optB88-vdW//rev-vdW-DF2 predicts that a layer of I adatoms on NiSi(010) with Ni/Si termination (lattice constants b < a < c) (1.16 nm² cell) (remark: not checked against measurements) has an adlayer formation energy per adsorbate at 0.9/nm², with gas-phase I2 as the reference state of -1.56 eV, an adlayer formation energy per adsorbate at 1.7/nm², with gas-phase I2 as the reference state of -1.56 eV, an adlayer formation energy per adsorbate at 2.6/nm², with gas-phase I2 as the reference state of -1.58 eV, an adlayer formation energy per adsorbate at 3.5/nm², with gas-phase I2 as the reference state of -1.57 eV, an adlayer formation energy per adsorbate at 4.3/nm², with gas-phase I2 as the reference state of -1.57 eV and an adlayer formation energy per adsorbate at 5.2/nm², with gas-phase I2 as the reference state of -1.54 eV.

rev-vdW-DF2 predicts that CHC adlayer on Si-terminated C54-TiSi2(111) (1.36 nm² cell) (remark: not checked against measurements; the surface itself rearranges) has an E_form per adsorbate (mean, 4.4 nm⁻², reference states CH4(g), H2(g)) of 2.91 eV, an E_form per adsorbate (mean, 5.9 nm⁻², reference states CH4(g), H2(g)) of 2.90 eV, an E_form per adsorbate (mean, 7.3 nm⁻², reference states CH4(g), H2(g)) of 3.00 eV, an E_form per adsorbate (mean, 8.8 nm⁻², reference states CH4(g), H2(g)) of 3.13 eV and an E_form per adsorbate (mean, 11.7 nm⁻², reference states CH4(g), H2(g)) of 3.33 eV.

rev-vdW-DF2 gives a layer of Co adatoms on the Co/Si-terminated (100) surface of CoSi (1.17 nm² cell) (remark: not checked against measurements; lies above a mixture of thinner and denser layers in rev-vdW-DF2; may be far too high, as forms that rebuild the surface were set aside) a mean formation energy per adsorbate at 12.8 per nm², against Co(s) of 0.54 eV.

r²SCAN+rVV10//rev-vdW-DF2 predicts that iodine adatom layer on the Ti5Si3(0001) surface exposing both silicon and titanium (1.44 nm² cell) (remark: not checked against measurements; run without spin, with rev-vdW-DF2's change with spin added) has an adlayer formation energy per adsorbate at 2.1/nm², with gas-phase I2 as the reference state of -3.16 eV, an adlayer formation energy per adsorbate at 4.2/nm², with gas-phase I2 as the reference state of -2.23 eV, an adlayer formation energy per adsorbate at 6.3/nm², with gas-phase I2 as the reference state of -1.85 eV, an adlayer formation energy per adsorbate at 7.6/nm², with gas-phase I2 as the reference state of -1.58 eV and an adlayer formation energy per adsorbate at 9.0/nm², with gas-phase I2 as the reference state of -1.27 eV.

optB88-vdW//rev-vdW-DF2 predicts that an adlayer of RuCp on Ru/Si-terminated CsCl-type RuSi(110) (1.7 nm² cell) (remark: not checked against measurements) has a mean formation energy per adsorbate at 0.6 per nm², against Ru(s), CH4(g) and H2(g) of 5.28 eV, a mean formation energy per adsorbate at 1.2 per nm², against Ru(s), CH4(g) and H2(g) of 5.30 eV, a mean formation energy per adsorbate at 1.8 per nm², against Ru(s), CH4(g) and H2(g) of 5.30 eV, a mean formation energy per adsorbate at 2.4 per nm², against Ru(s), CH4(g) and H2(g) of 5.37 eV, a mean formation energy per adsorbate at 2.9 per nm², against Ru(s), CH4(g) and H2(g) of 5.44 eV and a mean formation energy per adsorbate at 3.5 per nm², against Ru(s), CH4(g) and H2(g) of 5.55 eV.

rev-vdW-DF2 gives ethylcyclopentadienyl on the Ir(111) surface (1.03 nm² cell) (remark: not checked against measurements) an E_form per adsorbate (mean, 1.0 nm⁻², reference states CH4(g), H2(g)) of 4.65 eV, an E_form per adsorbate (mean, 1.9 nm⁻², reference states CH4(g), H2(g)) of 4.83 eV and an E_form per adsorbate (mean, 2.9 nm⁻², reference states CH4(g), H2(g)) of 5.13 eV.

rev-vdW-DF2 gives OH(ads) on Mo(321) (1.11 nm² cell) (remark: at best metastable in rev-vdW-DF2) an E_form per adsorbate (mean, 16.2 nm⁻², reference states H2O(g), H2(g)) of -1.25 eV.

optB88-vdW//rev-vdW-DF2 predicts that a layer of Al adatoms on the Al/Sc-terminated (111) surface of Al3Sc (1.16 nm² cell) (remark: not checked against measurements; lies above a mixture of thinner and denser layers in rev-vdW-DF2) has a mean formation energy per adsorbate at 3.4 per nm², against Al(s) of 0.13 eV, a mean formation energy per adsorbate at 5.2 per nm², against Al(s) of -0.01 eV, a mean formation energy per adsorbate at 6.9 per nm², against Al(s) of -0.04 eV, a mean formation energy per adsorbate at 8.6 per nm², against Al(s) of -0.06 eV, a mean formation energy per adsorbate at 10.3 per nm², against Al(s) of -0.05 eV and a mean formation energy per adsorbate at 12.1 per nm², against Al(s) of -0.06 eV.

r²SCAN+rVV10//rev-vdW-DF2 predicts that an adlayer of atomic Si on Si-terminated TaSi2(10-12) (1.53 nm² cell) (remark: not checked against measurements; lies above a mixture of thinner and denser layers in rev-vdW-DF2) has an E_form per adsorbate (mean, 2.0 nm⁻², reference states SiH4(g), H2(g)) of -0.28 eV.

r²SCAN+rVV10//rev-vdW-DF2 gives CH3CH(CH2)CH3 overlayer on CoAl(110) with both Al and Co exposed (0.91 nm² cell) (remark: not checked against measurements; the slab's lower magnetic state isn't used) an E_form per adsorbate (mean, 1.1 nm⁻², reference states CH4(g), H2(g)) of 2.10 eV, an E_form per adsorbate (mean, 2.2 nm⁻², reference states CH4(g), H2(g)) of 2.09 eV, an E_form per adsorbate (mean, 3.3 nm⁻², reference states CH4(g), H2(g)) of 2.12 eV, an E_form per adsorbate (mean, 4.4 nm⁻², reference states CH4(g), H2(g)) of 2.15 eV and an E_form per adsorbate (mean, 5.5 nm⁻², reference states CH4(g), H2(g)) of 2.83 eV.

optB88-vdW//rev-vdW-DF2 gives atomic iodine adsorbed as a layer on Al-terminated Al3Ta(110) (1.4 nm² cell) (remark: not checked against measurements) an adlayer formation energy per adsorbate at 0.7/nm², with gas-phase I2 as the reference state of -1.81 eV, an adlayer formation energy per adsorbate at 1.4/nm², with gas-phase I2 as the reference state of -1.78 eV, an adlayer formation energy per adsorbate at 2.9/nm², with gas-phase I2 as the reference state of -1.74 eV, an adlayer formation energy per adsorbate at 4.3/nm², with gas-phase I2 as the reference state of -1.70 eV, an adlayer formation energy per adsorbate at 5.0/nm², with gas-phase I2 as the reference state of -1.59 eV and an adlayer formation energy per adsorbate at 5.7/nm², with gas-phase I2 as the reference state of -1.51 eV.

RPBE//rev-vdW-DF2 predicts that SiH3* on Si-terminated tetragonal WSi2(112) (1.24 nm² cell) (remark: not checked against measurements) has an E_form per adsorbate (mean, 2.4 nm⁻², reference states SiH4(g), H2(g)) of -0.50 eV, an E_form per adsorbate (mean, 3.2 nm⁻², reference states SiH4(g), H2(g)) of -0.48 eV, an E_form per adsorbate (mean, 4.0 nm⁻², reference states SiH4(g), H2(g)) of -0.41 eV, an E_form per adsorbate (mean, 4.8 nm⁻², reference states SiH4(g), H2(g)) of -0.35 eV, an E_form per adsorbate (mean, 5.6 nm⁻², reference states SiH4(g), H2(g)) of -0.18 eV and an E_form per adsorbate (mean, 6.4 nm⁻², reference states SiH4(g), H2(g)) of -0.05 eV.

r²SCAN+rVV10//rev-vdW-DF2 gives an adlayer of MoCp on Mo/Si-terminated tetragonal MoSi2(110) (1.25 nm² cell) (remark: not checked against measurements; at best metastable in rev-vdW-DF2) a mean formation energy per adsorbate at 4.0 per nm², against Mo(s), CH4(g) and H2(g) of 6.01 eV.

r²SCAN+rVV10//rev-vdW-DF2 gives an adlayer of Me-amd on Ni-terminated δ-Ni2Si(100) (axes b < a < c) (1.57 nm² cell, Me-amd: N,N'-dimethylacetamidinate) (remark: not checked against measurements) an E_f/adsorbate (mean) at 0.6 per nm², gas references CH4, NH3 and H2 of 3.25 eV, an E_f/adsorbate (mean) at 1.3 per nm², gas references CH4, NH3 and H2 of 3.24 eV, an E_f/adsorbate (mean) at 1.9 per nm², gas references CH4, NH3 and H2 of 3.25 eV, an E_f/adsorbate (mean) at 2.5 per nm², gas references CH4, NH3 and H2 of 3.24 eV, an E_f/adsorbate (mean) at 3.2 per nm², gas references CH4, NH3 and H2 of 3.34 eV and an E_f/adsorbate (mean) at 3.8 per nm², gas references CH4, NH3 and H2 of 3.44 eV.

optB88-vdW//rev-vdW-DF2 predicts that an adlayer of Me-amd on Al-terminated θ-CuAl2(001) (1.46 nm² cell, Me-amd: N,N'-dimethylacetamidinate) (remark: not checked against measurements; the surface itself rearranges; at best metastable in rev-vdW-DF2; may be far too high, as forms that rebuild the surface were set aside) has an E_f/adsorbate (mean) at 4.8 per nm², gas references CH4, NH3 and H2 of 3.70 eV.

RPBE//rev-vdW-DF2 gives an adlayer of atomic P on Mo/N-terminated β-Mo2N(001) (1.08 nm² cell) (remark: not checked against measurements) an E_form per adsorbate (mean, 18.5 nm⁻², reference states PH3(g), H2(g)) of -0.17 eV.

RPBE//rev-vdW-DF2 predicts that an adlayer of atomic F on Si-terminated CoSi2(111) (1.12 nm² cell) (remark: not checked against measurements; the surface itself rearranges; lies above a mixture of thinner and denser layers in rev-vdW-DF2; the thin slab's top layer has slid) has an adlayer formation energy per adsorbate at 9.0/nm², with gas-phase F2 as the reference state of -3.65 eV, an adlayer formation energy per adsorbate at 9.9/nm², with gas-phase F2 as the reference state of -3.57 eV and an adlayer formation energy per adsorbate at 11.7/nm², with gas-phase F2 as the reference state of -3.49 eV.

rev-vdW-DF2 predicts that ethylcyclopentadienyl on the Rh(111) surface (1.01 nm² cell) (remark: not checked against measurements) has an E_form per adsorbate (mean, 1.0 nm⁻², reference states CH4(g), H2(g)) of 4.58 eV, an E_form per adsorbate (mean, 2.0 nm⁻², reference states CH4(g), H2(g)) of 4.72 eV and an E_form per adsorbate (mean, 3.0 nm⁻², reference states CH4(g), H2(g)) of 5.02 eV.

r²SCAN+rVV10//rev-vdW-DF2 predicts that an adlayer of iPr-amd on Ni(111) (1.32 nm² cell, iPr-amd: N,N'-diisopropylacetamidinate) (remark: not checked against measurements) has an E_f/adsorbate (mean) at 0.8 per nm², gas references CH4, NH3 and H2 of 5.82 eV and an E_f/adsorbate (mean) at 1.5 per nm², gas references CH4, NH3 and H2 of 5.98 eV.

rev-vdW-DF2 gives SiCl(ads) on Pt(111) (1.29 nm² cell) (remark: the surface itself rearranges; at best metastable in rev-vdW-DF2) an E_f/adsorbate (mean) at 8.6 per nm², gas references SiH4, HCl and H2 of -2.62 eV and an E_f/adsorbate (mean) at 9.3 per nm², gas references SiH4, HCl and H2 of -2.45 eV.

optB88-vdW//rev-vdW-DF2 gives CHC adlayer on Si-terminated NbSi2(10-12) (1.53 nm² cell) (remark: not checked against measurements; the surface itself rearranges; at best metastable in rev-vdW-DF2) an E_form per adsorbate (mean, 12.4 nm⁻², reference states CH4(g), H2(g)) of 3.38 eV.

RPBE//rev-vdW-DF2 gives an adlayer of atomic N on Al-terminated γ-TiAl(110) (1.37 nm² cell) (remark: not checked against measurements; the surface itself rearranges; lies above a mixture of thinner and denser layers in rev-vdW-DF2; may be far too high, as forms that rebuild the surface were set aside) an adlayer formation energy per adsorbate at 11.0/nm², with gas-phase N2 as the reference state of -1.12 eV, an adlayer formation energy per adsorbate at 11.7/nm², with gas-phase N2 as the reference state of -1.15 eV and an adlayer formation energy per adsorbate at 13.9/nm², with gas-phase N2 as the reference state of -1.15 eV.

optB88-vdW//rev-vdW-DF2 predicts that a layer of adsorbed CH3C(NCH3)2 on the Al/Ni-terminated NiAl(110) slab (1.64 nm² cell, Me-amd: N,N'-dimethylacetamidinate) (remark: not checked against measurements; the surface itself rearranges; at best metastable in rev-vdW-DF2; a forced packing, past saturation) has an E_f/adsorbate (mean) at 4.9 per nm², gas references CH4, NH3 and H2 of 4.67 eV.

rev-vdW-DF2 predicts that ethylcyclopentadienyl on the Ru(10-15) surface (1.35 nm² cell) (remark: not checked against measurements) has an E_form per adsorbate (mean, 0.7 nm⁻², reference states CH4(g), H2(g)) of 4.26 eV, an E_form per adsorbate (mean, 1.5 nm⁻², reference states CH4(g), H2(g)) of 4.39 eV, an E_form per adsorbate (mean, 2.2 nm⁻², reference states CH4(g), H2(g)) of 4.49 eV and an E_form per adsorbate (mean, 3.0 nm⁻², reference states CH4(g), H2(g)) of 4.70 eV.

r²SCAN+rVV10//rev-vdW-DF2 predicts that CN overlayer on HfN(100) with both Hf and N exposed (1.03 nm² cell) (remark: not checked against measurements; the surface itself rearranges) has an E_f/adsorbate (mean) at 7.8 per nm², gas references CH4, NH3 and H2 of 2.00 eV.

r²SCAN+rVV10//rev-vdW-DF2 gives a SiCl adlayer on the Si-terminated IrSi(011) surface (axes b < a < c) (1.57 nm² cell) (remark: not checked against measurements) an E_f/adsorbate (mean) at 7.6 per nm², gas references SiH4, HCl and H2 of -1.80 eV and an E_f/adsorbate (mean) at 10.2 per nm², gas references SiH4, HCl and H2 of -1.49 eV.

optB88-vdW//rev-vdW-DF2 gives an adlayer of atomic Sc on Sc/Si-terminated ScSi(010) (axes c < a < b) (1.16 nm² cell) (remark: not checked against measurements; lies above a mixture of thinner and denser layers in rev-vdW-DF2; the program warned about an electronic state) a mean formation energy per adsorbate at 5.2 per nm², against Sc(s) of 0.45 eV and a mean formation energy per adsorbate at 7.7 per nm², against Sc(s) of 0.29 eV.

r²SCAN+rVV10//rev-vdW-DF2 gives an adsorbed layer of bromine atoms on the N termination of epsilon-TaN(10-11) (1.12 nm² cell) (remark: not checked against measurements) an adlayer formation energy per adsorbate at 7.1/nm², with gas-phase Br2 as the reference state of -2.61 eV and an adlayer formation energy per adsorbate at 8.0/nm², with gas-phase Br2 as the reference state of -2.36 eV.

r²SCAN+rVV10//rev-vdW-DF2 predicts that CH adlayer on Al-terminated Al3Ti(110) (1.4 nm² cell) (remark: not checked against measurements; the surface itself rearranges) has an E_form per adsorbate (mean, 8.6 nm⁻², reference states CH4(g), H2(g)) of 1.61 eV.

RPBE//rev-vdW-DF2 gives C2H5 overlayer on RhAl(110) with both Al and Rh exposed (1.01 nm² cell) (remark: not checked against measurements) an E_form per adsorbate (mean, 1.0 nm⁻², reference states CH4(g), H2(g)) of 1.94 eV, an E_form per adsorbate (mean, 3.0 nm⁻², reference states CH4(g), H2(g)) of 1.98 eV, an E_form per adsorbate (mean, 4.0 nm⁻², reference states CH4(g), H2(g)) of 1.98 eV, an E_form per adsorbate (mean, 4.9 nm⁻², reference states CH4(g), H2(g)) of 2.09 eV, an E_form per adsorbate (mean, 5.9 nm⁻², reference states CH4(g), H2(g)) of 2.20 eV and an E_form per adsorbate (mean, 6.9 nm⁻², reference states CH4(g), H2(g)) of 2.45 eV.

r²SCAN+rVV10//rev-vdW-DF2 predicts that atomic boron adsorbed as a layer on W(110) (1.14 nm² cell) has an E_form per adsorbate (mean, 0.9 nm⁻², reference states BH3(g), H2(g)) of -1.39 eV, an E_form per adsorbate (mean, 5.3 nm⁻², reference states BH3(g), H2(g)) of -1.67 eV, an E_form per adsorbate (mean, 7.9 nm⁻², reference states BH3(g), H2(g)) of -1.68 eV, an E_form per adsorbate (mean, 14.9 nm⁻², reference states BH3(g), H2(g)) of -1.54 eV, an E_form per adsorbate (mean, 16.7 nm⁻², reference states BH3(g), H2(g)) of -1.51 eV and an E_form per adsorbate (mean, 23.7 nm⁻², reference states BH3(g), H2(g)) of -1.48 eV.

r²SCAN+rVV10//rev-vdW-DF2 gives NH2 adlayer on Si-terminated Mo5Si3(110) (1.01 nm² cell) (remark: not checked against measurements) an E_form per adsorbate (mean, 1.0 nm⁻², reference states NH3(g), H2(g)) of -1.29 eV, an E_form per adsorbate (mean, 4.0 nm⁻², reference states NH3(g), H2(g)) of -1.04 eV, an E_form per adsorbate (mean, 6.0 nm⁻², reference states NH3(g), H2(g)) of -0.86 eV, an E_form per adsorbate (mean, 8.0 nm⁻², reference states NH3(g), H2(g)) of -0.67 eV and an E_form per adsorbate (mean, 14.9 nm⁻², reference states NH3(g), H2(g)) of -0.06 eV.